DFT results

Formula; Symmetry; Method; Result
Ni3Al2O8; C2/m; r2SCAN+U; enthalpy of formation -1.69 eV/atom
BaZn2P2; Pnma; PBE; total magnetic moment per atom 0.00 μB/atom
AgUF6; P42/m; r2SCAN; calculated bandgap energy 1.16 eV
Ni5Mn2O8; Immm; r2SCAN+U; calculated E_g (direct) 1.45 eV
NaAuSn; Pnma; r2SCAN; calculated bandgap energy 0.00 eV
Rb4Sn3Br12; R-3; r2SCAN+rVV10; total magnetic moment per atom 0.00 μB/atom
Ca2HgF6; R-3m; r2SCAN+rVV10; total magnetic moment per atom 0.00 μB/atom
H2S3O4Cl8; C2; r2SCAN+D4; total magnetic moment per atom 0.00 μB/atom
TaMoN2; P4/mmm; PBE; "density 12.06 g/cm^3; E_compound − E_competing phases 309 meV per atom; cohesive energy 6.72 eV/atom; density of states at the Fermi energy 0.55 per eV per atom"
double perovskite barium nickel tungstate; -; r2SCAN+U; enthalpy of formation -2.62 eV/atom
ScRh4Al4Si4; I4/mmm; PBE; enthalpy of formation -0.66 eV/atom
CoRh; Pm-3m; r2SCAN; "ħω_p (minimum over directions) 6.94 eV; largest plasma energy ħω_p along any direction 6.94 eV; rms Fermi velocity 6.21 10⁵ m/s; ρλ 7.2 10⁻¹⁶ Ω m²; ρλ along the best axis 7.2 10⁻¹⁶ Ω m²; highest ρλ among the transport axes 7.2 10⁻¹⁶ Ω m²"